Calculated properties

With r2SCAN meta-GGA, we obtain for a neutral vacant Rh site in Y2RhPt5 (space group Pbam) (32-atom cell, μi = μi(pure element)) an energy of formation of 0.80 eV. With DFT-LDA, we obtain for Pd substituting for Cu (next to 8 Cu and 4 Pt) in Pt2AuCu5 (space group I4/mmm) (1 in 20) a density of states within about 0.4 eV of the Fermi energy of 0.468 states/eV per atom.